* amorphous InGaZnO₄ generated with a cooling rate of 3 K/ps, O atom (bonded to 2 In, 1 Ga and 1 Zn; 3.17 Å from the defect) at interstitial H (charge +1; as a hydroxyl; nearest metals Zn at 2.4 Å, In at 2.7 Å, Zn at 2.9 Å, Ga at 3.0 Å and Zn at 3.0 Å): r²SCAN (remark: such values missed their lab check; a learned potential made the glass; includes a lasting rearrangement of the glass) C_Q (e²qQ/h) of ¹⁷O 4.15 MHz, quadrupole asymmetry parameter η 0.14